r2SCAN gives CdGe6Te7 in R3 a bulk modulus B0 of 29 GPa. r2SCAN gives Cs3YBiSb in Pbcm a bulk modulus B0 of 12 GPa.